At the r²SCAN+rVV10 on rescaled rev-vdW-DF2 geometries level, N in place of one Mo atom 1.4 Å below the Mo(100) surface (N relaxes off the site) (remark: the same calculation in rev-vdW-DF2 missed its lab check on pure metals; metastable, as a structure with a displaced host atom lies lower) shows a substitution energy of N for Mo (N referenced to gas-phase NH3 minus 3/2 H2, Mo to solid Mo) of 0.63 eV and a segregation energy E_seg with respect to the same type of site at a depth of 4.6 Å (negative if this site is favoured) of -2.08 eV.